Calculated properties

We ran PET-OMAD-S (machine-learned potential) on Sc₂V₂AlGaAs₂ (Pm, No. 6) (m/n superlattice, m = 1, n = 1) and found that its formation energy is -0.5 eV per atom. When In4AlGaAs4Sb2 (P3m1) (1 + 1 superlattice) is calculated with GGA-PBEsol, the formation energy is -0.2 eV per atom.